First-principles data

Calculations on HgS (space group P63mc) ((0001) plane strained biaxially by +1.5%) with PBEsol+D3(BJ) yield an E_strain of 3.167 meV/atom and an average of the two in-plane principal stresses (tension taken as positive) of 1.416 GPa.

With PBE+D3(BJ), we obtain for SrC2N2Se2 (space group C2/c) (-3.6% strain along the [001] axis, no transverse cell relaxation) (remark: doubtful) an electron band mass of 1.63 mₑ.

With PET-MAD-S 1.6 (machine-learned potential), we obtain for WAlN2 (space group P3m1) a bulk modulus K of 307 GPa.

With LDA (VWN), we obtain for hexagonal WC (space group P-6m2) a D(E) averaged from about 0.2 eV below to about 0.2 eV above EF of 0.151 states/eV per atom and a mean carrier speed at the Fermi energy of 5.331 10⁵ m/s.

Experimentally, SiC (cubic, F-43m) has a smallest direct gap of 6.0 eV (300 K). Calculations on 10H-SiC (space group P3m1) with DFT-HSE06 yield a calculated min. direct gap of 4.194 eV.

Calculations on ordered In0.4Al0.6As0.8Sb0.2 (space group R3m) with PBEsol+D3 yield an electron band mass of 0.05 mₑ.

Calculations on PdCuAuSn (space group Pmm2) with PET-OMat-S (machine-learned potential) yield a lowest optical phonon frequency at Γ (imaginary shown as negative) of 52.57 cm^-1.

With SevenNet-0 (machine-learned potential), we obtain for NbVP2 (space group Imm2) ((001) plane strained biaxially by -3%) an E_strain of 22.62 meV/atom and an average of the two in-plane principal stresses (tension taken as positive) of -8.057 GPa.

Calculations on AgScSe2 (space group P4/mmm) with DFT-PBE yield an atomic volume of 21.5 A^3/atom.

Calculations on ScAl3O6 (space group R3) (+3.6% uniaxial strain along [0001], other dimensions held) with HSE03 yield a calculated min. direct gap of 6.996 eV.

Calculations on ordered Ga0.25Al0.75Sb (space group P-4m2) with HSE06@PBE yield a calculated energy gap of 1.45 eV.

With DFT (LDA), we obtain for ordered Mg0.5Hg0.5S (space group R3m) (ε_[11-20] = -2.4%, uniaxial) an E_strain of 2.137 meV/atom and a σ_uniaxial (tensile > 0) of -1.189 GPa.